Q: What does PET-OMat-S (machine-learned potential) give for FeCuSb₂O₆ (R3, no. 146)?
A: The lowest ω_opt(Γ) (< 0 if imaginary) is 127.2 cm-1.

Q: What does MACE-MPA-0 (machine-learned potential) give for Sc₄ZrN (C2/c, no. 15)?
A: The lowest ω_opt(Γ) (< 0 if imaginary) is 91.70 cm-1.

Q: What does PET-OMat-S (machine-learned potential) give for ordered Mg₀.₄Cd₀.₂Zn₀.₄Se (I4̄m2, no. 119)?
A: The lowest ω_opt(Γ) (< 0 if imaginary) is 41.49 cm-1.

Task: estimate the DFT (PBEsol) result for LiRu₃C (Pm3̄m, no. 221).
Answer: lowest ω_opt(Γ) (< 0 if imaginary) -82.61 cm-1

Task: estimate the PET-MAD-S 1.6 (machine-learned potential) result for LaCu₃Al₂ (P6/mmm, no. 191).
Answer: lowest ω_opt(Γ) (< 0 if imaginary) 38.14 cm-1

Task: estimate the EAM (force field) result for Pt2Cu3 (I4/mmm) (remark: doubtful: it relaxed to a cell whose proportions differ from the given one's by over 8%).
Answer: lowest ω_opt(Γ) (< 0 if imaginary) 67.05 cm-1

Task: estimate the GFN1-xTB (tight binding) result for TiPt₂SSe₅ (P3m1, no. 156) (remark: doubtful: it relaxed to a cell whose proportions differ from the given one's by over 8%).
Answer: lowest ω_opt(Γ) (< 0 if imaginary) -45.98 cm-1

Q: What does DFT (PBEsol) give for Ni₂CuTi₅ (Imm2, no. 44)?
A: The lowest ω_opt(Γ) (< 0 if imaginary) is 71.91 cm-1.

Task: estimate the DFT (PBEsol) result for Pt₅AgSe (P4/mmm, no. 123).
Answer: lowest ω_opt(Γ) (< 0 if imaginary) 64.42 cm-1

Q: What does DFT (PBEsol) give for 4H-germanium carbide (-1.5% [0001] uniaxial strain)?
A: The lowest ω_opt(Γ) (< 0 if imaginary) is 117.0 cm-1, the average ε∞ is 7.940, the directionally averaged long-wavelength refractive index is 2.818 and the ne − no is 0.001.

Q: What does EAM (force field) give for NiCu10Al3 (P3m1)?
A: The lowest ω_opt(Γ) (< 0 if imaginary) is 17.01 cm-1.

Q: What does MACE-MPA-0 (machine-learned potential) give for Fe₂Ir₅Si (Pbam, no. 55) (remark: not the ground state)?
A: The lowest ω_opt(Γ) (< 0 if imaginary) is 45.29 cm-1.